Relaxed structures from a DFT study of Cd on In's site at the P core of the 30° Shockley partial in InP (F-43m)

They can include metastable forms and reference structures, such as a clean host or a free molecule. Learned potentials proposed many of the starting structures, and made any amorphous part.

The defect in the dipole's cell (CdIn287P288, charge -1), relaxed in r2SCAN:
576
Lattice="22.3452 -20.4671 0.9988 21.172 20.4671 -0.9253 0 0 16.707" pbc="T T T"
P 13.006 9.79 -0.405
In 27.55 7.219 -0.255
P 27.514 9.774 -0.255
In 15.434 10.631 -0.274
In 29.908 10.647 -0.339
P 17.896 6.389 -0.227
P 25.143 6.373 -0.195
In 20.314 7.227 -0.191
P 20.285 9.782 -0.206
In 22.699 10.628 -0.201
P 15.468 13.193 -0.248
P 22.699 13.182 -0.161
In 17.892 14.043 -0.17
In 25.106 14.036 -0.195
In 25.217 3.818 -0.135
P 17.967 16.6 -0.076
P 25.13 16.584 -0.112
In 20.393 17.47 -0.053
In 15.863 0.445 0.026
In 22.938 0.414 0.023
P 13.536 -0.478 0.124
In 27.996 -2.98 0.235
In 13.538 -3.03 0.287
P 30.529 -7.227 0.392
P 32.976 -3.74 0.368
In 11.174 -6.566 0.479
In 32.949 -6.32 0.484
P 11.225 -4.058 0.487
P 8.735 -7.283 0.625
In 6.344 -2.989 0.729
In 35.417 -2.927 0.85
P 6.415 -0.464 0.882
In 4.102 0.443 0.989
P 42.963 -0.439 1.105
In 40.572 0.424 1.171
P 35.619 -0.394 1.281
P 4.429 2.99 1.257
In 6.893 3.811 1.363
P 6.925 6.384 1.427
In 35.927 3.885 1.52
P 9.965 -0.616 1.585
P 35.97 6.437 1.559
In 9.359 7.205 1.622
P 11.89 2.916 1.73
P 33.521 3.126 1.69
In 31.146 7.287 1.703
P 31.13 9.832 1.732
In 11.795 10.675 1.665
In 14.289 3.823 1.845
P 14.246 6.384 1.764
P 28.763 6.385 1.828
P 16.655 9.787 1.825
In 26.314 10.632 1.84
In 28.826 3.825 1.888
P 21.525 6.377 1.904
In 16.667 7.228 1.851
In 23.937 7.225 1.894
P 23.906 9.78 1.884
In 19.075 10.634 1.881
P 19.094 13.192 1.921
P 26.31 13.185 1.877
In 21.51 14.048 1.937
P 31.262 -0.454 1.978
P 19.183 2.977 1.954
P 26.427 2.969 1.957
In 21.595 3.822 1.969
P 21.572 16.604 2.031
In 23.987 17.476 2.003
P 24.174 -0.442 2.109
In 12.223 0.385 2.119
In 19.343 0.427 2.133
In 26.574 0.415 2.071
P 16.945 -0.425 2.182
P 19.533 -17.482 2.3
In 21.943 -16.622 2.255
P 22.009 -14.062 2.339
In 24.429 -13.216 2.348
In 21.994 -6.393 2.34
P 21.927 -3.838 2.262
In 17.094 -2.978 2.297
In 24.34 -2.993 2.27
In 33.508 0.66 2.333
In 17.201 -13.193 2.399
P 24.447 -10.654 2.374
P 17.202 -10.638 2.426
In 19.61 -9.794 2.377
In 26.868 -9.809 2.42
P 19.583 -7.238 2.357
P 26.856 -7.248 2.386
In 14.747 -6.399 2.445
P 14.703 -3.844 2.404
P 29.232 -3.838 2.356
In 9.954 -3.053 2.449
In 31.652 -2.951 2.393
In 29.278 -6.396 2.461
P 31.729 -10.683 2.562
In 12.374 -9.816 2.567
P 12.354 -7.268 2.607
P 34.164 -7.216 2.6
In 7.535 -6.407 2.719
In 36.599 -6.397 2.828
P 7.556 -3.866 2.78
Cd 7.831 0.444 2.82
P 36.66 -3.838 2.92
In 39.108 -3.007 3.019
P 2.986 -0.434 3.104
P 39.37 -0.458 3.239
In 0.602 0.432 3.163
In 36.98 0.374 3.351
P 8.149 2.933 3.428
P 37.1 2.959 3.572
In 10.563 3.739 3.742
P 10.597 6.327 3.73
In 34.775 7.268 3.665
In 32.38 3.986 3.806
P 32.345 6.514 3.795
In 13.004 7.223 3.834
P 13.011 9.797 3.773
In 29.925 10.663 3.83
In 27.557 7.238 3.917
P 27.525 9.792 3.919
In 15.434 10.642 3.903
P 15.458 13.205 3.93
P 15.523 2.973 3.97
P 30.035 2.967 3.964
In 17.948 3.817 4.027
In 25.217 3.823 4.037
P 17.888 6.375 3.952
P 25.152 6.379 3.979
In 20.306 7.223 3.987
P 20.287 9.781 3.971
In 22.702 10.635 3.975
P 22.717 13.193 4.014
In 17.884 14.045 4.011
In 25.127 14.057 3.978
In 30.122 0.387 4.106
P 22.815 2.97 4.064
P 17.947 16.602 4.114
P 25.194 16.612 4.064
In 20.37 17.467 4.127
P 27.731 -0.452 4.197
P 20.581 -0.438 4.206
In 15.648 0.427 4.231
In 22.974 0.419 4.188
P 23.138 -17.475 4.34
In 25.568 -16.626 4.346
In 20.717 -2.99 4.345
In 18.32 -16.63 4.397
P 25.635 -14.062 4.438
In 20.8 -13.211 4.432
P 23.208 -7.244 4.436
In 18.375 -6.394 4.448
P 18.316 -3.84 4.377
P 25.563 -3.847 4.378
In 27.983 -2.994 4.419
P 13.214 -0.432 4.358
P 18.391 -14.066 4.474
In 28.062 -13.213 4.506
P 20.814 -10.65 4.463
P 28.092 -10.646 4.52
In 16.001 -9.798 4.525
In 23.229 -9.803 4.459
P 15.973 -7.247 4.516
In 25.628 -6.403 4.463
P 32.99 -3.728 4.542
In 13.463 -2.981 4.471
P 13.602 -10.656 4.621
In 30.52 -9.796 4.631
P 30.534 -7.221 4.568
In 11.108 -6.345 4.664
In 32.954 -6.312 4.659
P 11.044 -3.757 4.669
P 8.731 -7.255 4.794
In 6.431 -2.957 4.919
In 35.458 -2.969 5.02
P 6.724 -0.423 5.011
In 33.594 0.653 5.131
In 4.314 0.417 5.153
P 42.885 -0.441 5.292
In 40.497 0.428 5.372
P 4.455 2.983 5.423
P 35.84 -0.471 5.484
In 6.901 3.828 5.465
P 6.931 6.394 5.601
In 35.954 3.894 5.678
P 35.979 6.443 5.74
In 9.364 7.209 5.785
In 11.795 10.677 5.84
P 11.836 2.894 5.922
P 33.566 3.104 5.863
P 14.231 6.362 5.945
In 31.14 7.298 5.901
P 31.127 9.841 5.911
In 14.263 3.794 6.033
In 28.814 3.831 6.03
P 28.757 6.39 6
In 16.656 7.217 6.027
P 16.65 9.779 5.998
In 26.312 10.623 6.016
P 19.189 2.975 6.127
P 26.417 2.969 6.131
In 21.6 3.821 6.144
P 21.527 6.376 6.079
In 23.938 7.221 6.067
P 23.903 9.776 6.06
In 19.072 10.628 6.056
P 19.096 13.186 6.093
P 26.3 13.175 6.059
In 21.512 14.047 6.107
P 31.47 -0.382 6.181
P 21.575 16.604 6.196
In 23.988 17.483 6.157
P 16.965 -0.436 6.276
P 24.147 -0.446 6.301
In 19.358 0.425 6.266
In 26.537 0.415 6.271
In 21.928 -16.619 6.431
P 21.924 -3.84 6.448
P 19.515 -17.48 6.477
P 22.004 -14.058 6.515
In 24.422 -13.205 6.521
P 19.581 -7.237 6.541
In 21.993 -6.395 6.521
P 14.706 -3.856 6.527
P 29.259 -3.815 6.53
In 17.096 -2.987 6.451
In 24.336 -2.996 6.452
In 17.209 -13.19 6.575
P 17.204 -10.636 6.61
P 24.448 -10.644 6.55
In 19.612 -9.793 6.557
In 26.871 -9.798 6.599
P 26.866 -7.236 6.563
In 14.754 -6.41 6.602
In 29.291 -6.378 6.637
In 31.682 -2.906 6.569
In 12.087 0.407 6.553
P 31.73 -10.68 6.738
In 12.374 -9.821 6.7
P 12.356 -7.273 6.69
P 34.162 -7.215 6.777
In 7.529 -6.446 6.905
In 9.922 -3.093 6.905
In 36.596 -6.4 7.018
P 7.526 -3.906 6.997
P 36.648 -3.843 7.128
In 39.088 -2.992 7.208
P 2.994 -0.423 7.198
In 7.646 0.431 7.228
In 0.606 0.437 7.285
P 39.312 -0.44 7.462
In 36.921 0.452 7.606
P 8.083 2.957 7.596
P 9.917 -0.622 7.741
P 37.101 3.008 7.762
In 34.762 7.281 7.839
In 10.549 3.736 7.942
P 10.573 6.321 7.908
P 13.005 9.79 7.948
In 32.365 3.903 7.953
P 32.353 6.457 7.96
In 12.992 7.215 8.01
In 29.909 10.642 8.013
P 15.553 2.977 8.142
P 29.999 3 8.128
P 17.895 6.388 8.127
In 27.55 7.218 8.098
P 20.286 9.783 8.148
P 27.514 9.774 8.098
In 15.433 10.631 8.079
P 15.467 13.193 8.106
In 30.176 0.453 8.209
P 22.811 2.967 8.244
In 17.965 3.836 8.197
In 25.217 3.818 8.218
P 25.143 6.373 8.158
In 20.313 7.227 8.162
In 22.699 10.63 8.152
P 22.701 13.186 8.193
In 17.892 14.043 8.183
In 25.108 14.039 8.156
P 25.132 16.592 8.241
P 27.783 -0.435 8.343
P 17.965 16.6 8.278
In 20.39 17.471 8.3
P 20.534 -0.433 8.39
In 15.851 0.441 8.382
In 22.938 0.413 8.375
P 23.14 -17.473 8.507
In 25.569 -16.618 8.5
In 20.7 -2.985 8.522
P 13.515 -0.479 8.481
In 18.332 -16.62 8.584
P 25.633 -14.057 8.607
In 20.804 -13.207 8.611
P 20.82 -10.647 8.641
In 23.234 -9.8 8.638
P 23.216 -7.242 8.612
In 18.362 -6.39 8.626
In 25.634 -6.395 8.639
P 18.293 -3.833 8.555
P 25.576 -3.838 8.552
In 13.544 -3.034 8.64
In 27.996 -2.98 8.588
P 18.395 -14.058 8.654
In 28.061 -13.216 8.678
P 28.09 -10.649 8.698
In 15.985 -9.795 8.703
P 15.955 -7.239 8.696
P 30.529 -7.225 8.747
P 32.975 -3.739 8.722
P 13.575 -10.63 8.796
In 30.518 -9.8 8.807
In 11.176 -6.565 8.832
In 32.949 -6.32 8.838
P 11.224 -4.051 8.836
P 8.738 -7.286 8.973
In 6.351 -3.004 9.093
In 35.417 -2.926 9.203
P 6.392 -0.445 9.251
In 4.059 0.464 9.354
P 42.957 -0.439 9.461
In 40.566 0.425 9.525
P 35.618 -0.394 9.633
P 4.408 3.002 9.607
In 6.863 3.828 9.669
P 6.921 6.389 9.784
In 35.927 3.885 9.872
P 35.97 6.436 9.911
P 9.973 -0.639 9.984
P 33.521 3.126 10.043
In 9.359 7.203 9.972
In 11.794 10.672 10.018
P 11.89 2.921 10.073
P 14.243 6.383 10.117
In 31.147 7.284 10.056
P 31.132 9.829 10.084
In 14.298 3.824 10.198
In 28.826 3.825 10.241
P 28.763 6.384 10.181
In 16.667 7.228 10.205
In 23.936 7.223 10.247
P 16.654 9.786 10.178
P 23.905 9.779 10.237
In 19.074 10.633 10.235
In 26.313 10.628 10.193
P 26.307 13.182 10.23
P 31.262 -0.454 10.33
P 19.183 2.976 10.306
P 26.427 2.968 10.31
In 21.595 3.821 10.322
P 21.525 6.377 10.258
P 19.093 13.191 10.275
In 21.509 14.046 10.291
In 26.575 0.414 10.424
P 21.568 16.603 10.385
In 23.982 17.471 10.357
P 16.945 -0.427 10.532
P 24.175 -0.442 10.461
In 12.242 0.408 10.489
In 19.344 0.426 10.484
In 21.94 -16.62 10.608
P 21.928 -3.838 10.615
In 17.1 -2.981 10.648
In 24.341 -2.993 10.623
P 19.53 -17.482 10.655
P 22.006 -14.061 10.693
In 24.424 -13.213 10.701
P 24.445 -10.652 10.729
In 19.61 -9.795 10.73
P 19.583 -7.238 10.71
P 26.855 -7.245 10.741
In 21.995 -6.394 10.693
P 29.232 -3.838 10.71
In 31.652 -2.951 10.747
In 33.507 0.659 10.686
In 17.201 -13.194 10.752
P 17.202 -10.639 10.779
In 26.866 -9.805 10.777
In 14.752 -6.405 10.797
In 29.278 -6.395 10.815
P 14.709 -3.849 10.754
In 9.963 -3.105 10.822
P 31.727 -10.686 10.917
In 12.376 -9.822 10.917
P 12.358 -7.273 10.955
P 34.163 -7.218 10.954
In 7.536 -6.436 11.071
P 7.561 -3.888 11.131
In 36.598 -6.399 11.182
In 7.824 0.427 11.171
P 36.658 -3.839 11.274
In 39.105 -3.008 11.373
P 2.972 -0.438 11.463
In 0.586 0.434 11.521
P 39.365 -0.458 11.593
In 36.976 0.374 11.705
P 8.135 2.929 11.746
P 37.098 2.959 11.926
In 34.775 7.266 12.018
In 10.593 3.72 12.107
P 10.584 6.308 12.084
P 32.345 6.513 12.15
P 13.005 9.787 12.127
In 32.38 3.984 12.16
In 12.998 7.211 12.189
In 29.927 10.655 12.184
P 15.526 2.971 12.323
P 30.035 2.967 12.317
P 17.888 6.375 12.305
P 25.152 6.378 12.332
In 20.307 7.223 12.341
In 27.557 7.236 12.271
P 20.287 9.781 12.324
P 27.525 9.79 12.272
In 15.43 10.637 12.256
In 22.702 10.634 12.329
P 15.455 13.2 12.283
In 25.128 14.054 12.335
P 22.815 2.97 12.417
In 17.951 3.817 12.38
In 25.217 3.822 12.391
P 22.717 13.193 12.368
In 17.881 14.042 12.365
P 25.194 16.613 12.417
In 22.975 0.418 12.54
In 30.123 0.387 12.459
P 17.944 16.599 12.467
In 20.366 17.465 12.482
P 27.731 -0.451 12.551
P 20.583 -0.438 12.557
In 15.66 0.424 12.584
P 23.132 -17.474 12.695
In 25.558 -16.618 12.704
P 18.317 -3.841 12.731
P 25.562 -3.845 12.732
In 20.718 -2.99 12.698
P 13.227 -0.439 12.71
In 18.319 -16.629 12.752
P 18.389 -14.065 12.828
P 25.63 -14.058 12.794
In 20.798 -13.21 12.787
P 20.812 -10.649 12.818
In 23.228 -9.802 12.814
P 23.207 -7.244 12.79
In 18.377 -6.395 12.801
In 25.626 -6.401 12.818
In 13.476 -2.99 12.823
In 27.982 -2.994 12.773
In 28.057 -13.214 12.865
P 28.091 -10.648 12.875
In 16.001 -9.8 12.879
P 15.975 -7.249 12.87
P 30.533 -7.223 12.923
P 32.989 -3.729 12.896
P 13.602 -10.658 12.973
In 30.519 -9.799 12.986
In 11.116 -6.365 13.018
In 32.953 -6.313 13.013
P 11.062 -3.779 13.028
P 8.735 -7.263 13.148
In 6.441 -2.998 13.265
In 35.457 -2.97 13.375
P 6.742 -0.442 13.356
In 4.299 0.419 13.5
In 33.594 0.652 13.485
P 42.876 -0.442 13.648
In 40.49 0.428 13.727
P 35.839 -0.472 13.84
P 4.45 2.978 13.775
In 6.894 3.805 13.844
P 6.934 6.374 13.947
In 35.953 3.894 14.032
P 35.978 6.443 14.095
In 9.365 7.2 14.147
P 33.565 3.103 14.218
In 11.794 10.673 14.194
P 11.843 2.884 14.283
P 14.229 6.36 14.3
In 31.14 7.297 14.256
P 31.127 9.839 14.268
In 14.269 3.793 14.388
In 28.814 3.831 14.384
P 21.527 6.376 14.432
P 28.757 6.389 14.354
In 16.655 7.216 14.38
In 23.939 7.221 14.42
P 16.649 9.778 14.351
P 23.903 9.775 14.414
In 19.071 10.627 14.41
In 26.311 10.621 14.37
P 19.095 13.185 14.446
P 26.3 13.172 14.414
P 31.469 -0.382 14.535
P 19.191 2.976 14.481
P 26.417 2.969 14.484
In 21.601 3.821 14.497
In 21.511 14.045 14.462
P 21.575 16.602 14.548
In 23.988 17.48 14.516
P 16.974 -0.436 14.628
In 19.365 0.425 14.618
In 26.537 0.415 14.625
P 24.147 -0.445 14.655
P 19.514 -17.48 14.832
In 21.927 -16.617 14.79
P 21.923 -3.839 14.802
In 17.098 -2.988 14.806
In 24.336 -2.995 14.806
P 22.001 -14.058 14.87
In 17.208 -13.189 14.93
In 24.419 -13.205 14.881
P 24.447 -10.644 14.905
In 19.611 -9.793 14.912
P 19.58 -7.236 14.896
P 26.865 -7.236 14.916
In 21.992 -6.395 14.875
P 14.709 -3.858 14.884
P 29.259 -3.815 14.883
In 31.681 -2.907 14.923
In 12.099 0.389 14.903
P 17.203 -10.635 14.965
In 26.87 -9.799 14.955
P 12.36 -7.281 15.048
In 14.756 -6.411 14.956
In 29.29 -6.379 14.99
P 31.729 -10.688 15.091
In 12.375 -9.827 15.054
P 34.161 -7.218 15.13
In 7.531 -6.452 15.258
P 7.533 -3.914 15.35
In 9.933 -3.108 15.256
In 36.595 -6.402 15.372
P 36.647 -3.845 15.482
P 2.995 -0.427 15.545
In 39.087 -2.993 15.562
In 0.609 0.436 15.634
In 7.677 0.425 15.607
P 39.31 -0.441 15.818
In 36.92 0.453 15.961
P 8.092 2.953 15.958
P 9.948 -0.641 16.057
P 37.1 3.008 16.116
In 34.762 7.281 16.195
In 10.559 3.729 16.308
In 32.365 3.903 16.308
P 10.575 6.316 16.265
P 32.353 6.457 16.316
In 12.992 7.214 16.367
P 15.556 2.979 16.498
P 29.999 3 16.483
In 30.176 0.452 16.564
P 22.811 2.967 16.598
In 17.966 3.837 16.551
P 20.534 -0.432 16.746
P 27.783 -0.435 16.697
P 23.145 -17.474 16.86
In 18.332 -16.619 16.938
In 25.578 -16.626 16.873
P 18.292 -3.832 16.912
P 25.576 -3.838 16.906
In 20.699 -2.984 16.877
P 18.394 -14.058 17.008
P 25.636 -14.063 16.959
In 20.803 -13.207 16.967
In 28.066 -13.227 17.034
P 28.092 -10.657 17.047
P 20.819 -10.647 16.995
In 23.234 -9.8 16.992
P 23.215 -7.241 16.966
In 18.36 -6.388 16.981
In 25.634 -6.395 16.992
In 15.984 -9.793 17.058
P 15.953 -7.237 17.053
P 13.574 -10.63 17.153
In 30.518 -9.803 17.16
